DFT results

With r2SCAN meta-GGA, we obtain for Mg2PdSn (P4/mmm) a density of states at the Fermi level of 0.30 per eV per atom. With r2SCAN meta-GGA, we obtain for FeGa$_{4}$Y (P2$_{1}$/m) a density of states at the Fermi level of 0.31 per eV per atom. Calculations on GaLi$_{2}$Mg$_{3}$Pt$_{2}$ (P$\bar{4}$m2) with r2SCAN meta-GGA yield a density of states at the Fermi level of 0.32 per eV per atom. Calculations on HfNbZr$_{6}$ (Amm2) with r2SCAN meta-GGA yield a density of states at the Fermi level of 0.86 per eV per atom. Calculations on β-Mg$_{24}$Y$_{5}$ with r2SCAN meta-GGA yield a density of states at the Fermi level of 0.62 per eV per atom. Calculations on CoTa$_{4}$Te$_{4}$ (Pbam) with r²SCAN+rVV10 yield a density of states at the Fermi level of 0.39 per eV per atom. Calculations on Co2PtSe6 (C2/m) with r²SCAN+rVV10 yield a density of states at the Fermi level of 0.50 per eV per atom. Calculations on InSb$_{2}$Sn (R$\bar{3}$m) with r²SCAN+rVV10 yield a density of states at the Fermi level of 0.53 per eV per atom.